Computed values

Calculations on TiMnCoGa (F-43m) (-2.4% (001) biaxial strain) with r²SCAN (remark: doubtful) yield a magnetic moment of 1.06 μB per atom.

Calculations on Fe2CoCuB4 (Imm2) with DFT-LDA yield a magnetic moment of 0.20 μB per atom.

With MS0, we obtain for ScTi2CrO6 (R3) (remark: doubtful) a magnetic moment of 0.30 μB per atom.

Calculations on TbPdC2 (Amm2) (on the lattice of TbNiC2) with HSE yield a magnetic moment of 1.52 μB per atom.